Calculated properties

With r2SCAN, we obtain for IrO2 (Pa-3) a formation energy of -0.9 eV/atom. In the lab, IrO2 (P42/mnm) shows a formation enthalpy of -240.16 kJ/mol (298 K).